Simulation summary

| Formula | System | Theory | Remark | Result |
|---|---|---|---|---|
| Si-rich hydrogenated amorphous silicon nitride (a-SiN:H, 13 at.% H, Si52N56H16 supercell) | reaction Si-Si + NH3 → Si-NH2 + H-Si of one molecule with one Si-Si bond, one selected 2.43 Å bond with a low TS, the attacked Si bonded to 3 N and 1 Si, the leaving Si bonded to 1 H, 2 N and 1 Si at 106°, 110° and 117° to the bond | r²SCAN on r²SCAN+rVV10 geometries | the same calculation in r2SCAN+rVV10 missed its lab check on reaction energies; the glass is a bond-switching model; other bonds change too | reaction energy ΔE referenced to the isolated molecule and the bare glass, negative if favorable -0.16 eV |
| SiH3CH3* → SiH2CH3* + H* on Co/Si-terminated CoSi(100) with 1.9 (Cp) per nm² already adsorbed | lateral cell area: 1.56 nm² | optB88-vdW//rev-vdW-DF2 | not checked against measurements; it may split as it lands | ΔrE for separately adsorbed species -0.26 eV |
| the reaction cyclo[C(O)CHCH2CHCHCHCHCH]* → cyclo[C(O)CCH2CHCHCHCHCH]* + H* on Rh(100) | - | RPBE//rev-vdW-DF2 | not checked against measurements | ΔrE for separately adsorbed species 0.60 eV |
| surface reaction AlI4* → AlI3* + I* over θ-CuAl2(101) (Al/Cu termination) | - | r²SCAN+rVV10//rev-vdW-DF2 | this method puts whole depositions too far uphill | ΔrE for separately adsorbed species -1.21 eV |
| Ge(100)-(2×1):Br with one Br per dimer atom | etch step (*Ge)2GeBr2 + H2O(g) → (*Ge)GeBr2(OH) + *GeH (H2O breaking the Ge-Ge back bond; once the site has reacted with 1 Br2), 1.28 nm² slab model | HSE06-D3(BJ)//r²SCAN+rVV10 | not checked against measurements; includes the strain of a crowded layer; one ligand starts as a bridge to another atom; other bonds change too | ΔE_rxn from isolated reactants to product -0.33 eV |
| Cl-terminated Si(100)-(2×1), one Cl per dimer atom | etch step Cl(g) → Cl (on its neighbour Si), with the surface's Si-Si parted (the first reaction of Cl• near the Si-Si dimer bond of (*O)(*Si)(*SiCl)SiCl; O inserted in one of its back bonds), A = 1.18 nm² per surface cell | RPBE//r²SCAN+rVV10 | not checked against measurements; without the halogen atom's spin-orbit coupling | reaction energy referenced to the separated reactants -0.78 eV |
| the reaction Ir(cod)(Cp)* + O* → Ir(cyclo[CCH2CH2CHCHCH2CH2CH])(Cp)* + OH* on Ir(211) | cod: 1,5-cyclooctadiene | optB88-vdW//rev-vdW-DF2 | this method puts whole depositions too far uphill; an adsorbate's ring lies on the surface, and has nearly left its metal | ΔrE for separately adsorbed species -0.96 eV |
| clean (001) facet of β-Mo2N | etch step CCl4(g) → CCl3 (on 2 Mo) + Cl (on 2 Mo), where the CCl3 is held only through its Cl, with no bond from its C to the surface (CCl4 breaking its C-Cl bond), A = 1.44 nm² per surface cell | RPBE//r²SCAN+rVV10 | not checked against measurements; a far lower form of the product probably exists; its electronic state is in doubt; r2SCAN+rVV10's magnetism here may be an artefact; the surface is metastable, as it has a lower form | reaction energy referenced to the separated reactants -1.54 eV |
| the reaction SiCl3CH3* → CH3* + SiCl3* on Mo/Si-terminated tetragonal MoSi2(110) | - | optB88-vdW//rev-vdW-DF2 | not checked against measurements | ΔrE for separately adsorbed species 0.56 eV |
| reaction Si2H6* → 2 SiH3* on Si-terminated MnP-type RhSi(011) (axes b < a < c) precovered with 12.6 Si per nm² | lateral cell area: 1.58 nm² | rev-vdW-DF2 | not checked against measurements; the search may have missed a lower arrangement of the layer | ΔrE for separately adsorbed species -0.98 eV |
| reaction CH3C(O)CHC(CH2)O* → CH3C(O)CHCCH2* + O* on Si-terminated PtSi(011) (axes b < a < c) precovered with 15.8 Si per nm² | lateral cell area: 1.58 nm² | r²SCAN+rVV10//rev-vdW-DF2 | not checked against measurements; the surface itself rearranges; the layer rearranges into a higher form than its reference, and a lower one may exist; the search may have missed a lower arrangement of the layer | ΔrE for separately adsorbed species -0.91 eV |
| Ta(N(CH3)2)4(NH3)* → Ta(N(CH3)2)4(NH2)* + H* on ε-TaN(10-11) (N-terminated) | - | optB88-vdW//rev-vdW-DF2 | this method puts whole depositions too far uphill | ΔrE for separately adsorbed species -1.64 eV |